the reaction CH2NC* → CHNC* + H* on Ni-terminated δ-Ni2Si(100) (axes b < a < c) was studied in optB88-vdW//rev-vdW-DF2 (remark: the same calculation in rev-vdW-DF2 missed its lab check), where its Ea from the adsorbed reactant equals 0.87 eV.
Within r²SCAN+rVV10 on rescaled r²SCAN geometries, a Cl interstitial defect (Cl(i)) in tungsten (Im-3m) (HCl/H2 atmosphere at 1 bar per gas, in the absence of compound formation) (remark: not checked against measurements) is found to have a log₁₀ ceq (dissolved Cl atoms per host atom, T = 100 °C) of -130.4, a log₁₀ ceq (dissolved Cl atoms per host atom, T = 400 °C) of -74.5 and a log₁₀ ceq (dissolved Cl atoms per host atom, T = 800 °C) of -48.5.
gaseous AlH(tBu) (name: (tert-butyl)hydridoaluminium) was studied in PBE0-D3(BJ)//ωB97X-D3(BJ) (remark: not checked against measurements), where its ionization energy without geometry relaxation equals 7.09 eV, its electron affinity (vertical) equals 0.65 eV, its adiabatic electron affinity EA_ad equals 1.01 eV and its VDE (anion) equals 1.24 eV.
Within CCSD(T)//ωB97X-D3(BJ), gaseous HfMeF2 (name: difluoro(methyl)hafnium) (remark: not checked against measurements) is found to have an ionization energy without geometry relaxation of 7.70 eV, an adiabatic IP of 7.32 eV, an electron affinity (vertical) of 0.98 eV, an adiabatic electron affinity EA_ad of 1.05 eV and a VDE (anion) of 1.09 eV.
LaPdCd2 (Cmcm) (r2SCAN structure, axes a < c < b) was studied in LAK + Boltzmann transport with a constant mean free path (remark: the same calculation in r2SCAN missed its lab check; a component's sign depends on the scattering that is assumed; so anisotropic that a polycrystal's value can lie far from the mean), where its ordinary Hall effect (OHE) coefficient in a weak a-axis magnetic field at 295 K (negative for electrons) equals 0.758 ×10⁻¹⁰ m³/C, its ordinary low-field Hall coefficient RH for B ∥ b at 295 K (negative for electrons) equals 4.92 ×10⁻¹⁰ m³/C, its low-field ordinary Hall coefficient RH at 295 K for B ∥ c equals 4.38 ×10⁻¹⁰ m³/C and its ordinary Hall effect (OHE) coefficient averaged over orientations at 295 K (weak field, negative for electrons) equals 3.35 ×10⁻¹⁰ m³/C.
Within r²SCAN+rVV10, CH4 on am-Al2O3 with a surface OH concentration of 7.2×10¹⁴ cm⁻² (adsorbed without dissociation, 0.90/nm²) (remark: one small patch, and a learned potential made the glass; the surface is metastable, as it has a lower form) is found to have a net Bader charge of the adsorbate of 0.00 e and a change in vacuum level on adsorption of 0.01 eV.
one excess Al atom in hydrogenated a-SiN at 20 at.% H (ensemble mean over amorphous models, lowest-energy site in each) was studied in DD-PBE0 on r²SCAN geometries (remark: not checked against measurements; the glass is a bond-switching model; the guest binds to a flaw of the glass in some cells), where its (+1/+3) level relative to the valence band maximum equals 1.69 eV.
An O atom (bonded to 3 In and 1 Zn; 2.96 Å from the defect) at interstitial H (charge -1; as a hydroxyl; nearest metals Zn at 2.4 Å, In at 2.5 Å, In at 2.6 Å, In at 2.9 Å and In at 3.1 Å) in amorphous indium gallium zinc oxide with an atomic ratio of In:Ga:Zn = 5:1:3 was studied in DFT-r2SCAN (remark: such values missed their lab check; a learned potential made the glass; it may ionize in a larger cell; metals trap two of the electrons, and in HSE06 such forms are almost never as stable as charge +1; includes a lasting rearrangement of the glass), where its ¹⁷O quadrupole coupling C_Q (eQV_zz/h) equals -1.64 MHz and its η (EFG) equals 0.26.
Within r²SCAN-D4//ωB97X-D3(BJ), the gas-phase ion-pair formation e⁻ + AsH2(SH) → AsH2⁺ + SH⁻ + e⁻ (remark: not checked against measurements) is found to have an Eth (thermochemical, 0 K) of 9.96 eV.
nonpolar layered hexagonal Al0.75Sc0.25N in which the layers are held flat, calcium substitutes for 18.8% of the cations and 6.25% of the nitrogen sites are left empty to compensate (fully relaxed Al27Sc12Ca9N45 supercell, one special quasi-random structure) was studied in DFT-r2SCAN (remark: not checked against measurements), where its a equals 3.554 Å and its cell parameter c equals 4.380 Å.
Within HSE06 ΔSCF on r²SCAN+rVV10 geometries, a Cl atom (in Cl2H2MoO2; bonded to Mo) of the adsorbed product of the step O-MoCl3(OH)* + H2O → O-MoCl2(OH)2* + HCl (earlier: MoCl5 binds at O-H and loses Cl as HCl, then H2O replaces the grafted group's Cl with OH, releasing HCl) on (101) face of alpha-cristobalite SiO2 carrying 4.9 hydroxyls per square nanometre as single silanols (adsorbed at an areal density of 0.61/nm²) (remark: not checked against measurements; the product may have lower forms) is found to have a Cl 2p3/2 core-level shift with respect to H-bound Cl in gaseous HCl of -2.10 eV.
A Cl interstitial defect (Cl(i)) in pentatitanium trisilicide (P63/mcm) was studied in PBEsol + defect scattering theory (remark: not checked against measurements; only the initial slope, as a whole at.% may add far less), where its Δρ0,avg/c in the dilute limit equals 25.9 μΩ cm per at.%.
An ordered alloy with Sn on 1 of 32 Si sites in Si (Fd-3m) (neutral Si31Sn cell of symmetry I-43m, in shear on (111) along [11-2], other stresses relaxed) was studied in DFT-r2SCAN, where its ΔV/V0 at shear strain γ = 21% equals -1.6 %, its ΔV/V0 at shear strain γ = 24.5% equals -2.2 %, its ΔV/V0 at shear strain γ = 28% equals -2.9 %, its ΔV/V0 at shear strain γ = 31.5% equals -3.7 %, its ΔV/V0 at shear strain γ = 35% equals -4.7 % and its ΔV/V0 at shear strain γ = 38.5% equals -5.7 %.
Within LAK on r²SCAN geometries, an In atom (bonded to 5 O at 2.04 to 2.36 Å) in amorphous-phase In2O3 (quenched sample no. 3, free of defects) (remark: such values missed their lab check, which had only other elements; a learned potential made the glass) is found to have a ¹¹⁵In nuclear quadrupole coupling constant (C_Q) of 84 MHz.
Within PBEsol on r²SCAN geometries, interstitially incorporated Ga in amorphous Al2O3 (ensemble mean over amorphous models, lowest-energy site in each) (remark: not checked against measurements; a learned potential made the glass; charge or spin leaves the guest in some cells; this method may prefer other sites) is found to have a (0/+1) level relative to the valence band maximum of 3.63 eV.
Mg2Ni3Si (R-3m) ((10-11) top surface, current along [01-1-1], single crystal with fully diffuse surfaces) was studied in r²SCAN + a Boltzmann size-effect model (remark: not checked against measurements; its bulk resistivity comes from a calculation that missed its lab check), where its resistivity of a 5 nm wide square wire at 295 K equals 33.5 μΩ-cm, its resistivity of a 10 nm wide square wire at 295 K equals 23.3 μΩ-cm and its resistivity of a 20 nm wide square wire at 295 K equals 18.1 μΩ-cm.